Calculated properties

The metal atom (of those within 4 Å) whose 1s level changes most at interstitial H (charge +1) in amorphous In-Ga-Zn-O (In:Ga:Zn = 2:1:1) was studied in LAK ΔSCF on r2SCAN geometries (remark: not checked against measurements; a learned potential made the glass; without the cell's charged background, about 0.2 eV higher per unit of positive charge), where its Ga 2p BE shift vs. the defect-free film's Ga mean (average of 4 Ga sites) equals 0.28 eV, its minimum Ga 2p core-level binding-energy shift over 4 Ga sites (relative to the Ga mean in the defect-free film) equals 0.11 eV and its Ga 2p core-level binding energy shift relative to the Ga average in the defect-free film (maximum over 4 sites where the atom is Ga) equals 0.50 eV.
Within B3LYP-D4/C-PCM, the first intermediate in the aqueous cleavage of the Si-O bond of Si(OSi(OH)3)F2-OSi(OH)3 (a cluster model of SiO2) by water (3 further explicit waters, in pure water, associative path; at this point: adduct) is found to have a Si–O_LG distance (LG: leaving group) of 1.632 angstrom.
Within TASK, extra H atom at an interstitial site near the amorphous HfO2/amorphous InGaZnO4 interface (site in a-HfO2 at 0.3 Å from interface no. 1, bound to 1 O in the +1 state and to 1 In plus 1 Zn in the -1 state) (remark: one site in one model; one charge is only metastable; the same calculation in HSE06 missed its lab check) is found to have a Fermi level above the amorphous InGaZnO4 VBM at which charge states +1 and 0 have equal formation energy of 5.60 eV.
gaseous RuO2Br2 (name: dibromodioxoruthenium) was studied in ωB97M-V//ωB97X-D3(BJ) (remark: not checked against measurements; unsure, as CCSD(T) disagrees), where its IE_v equals 10.31 eV, its electron affinity at the fixed neutral geometry equals 3.15 eV and its VDE (anion) equals 3.83 eV.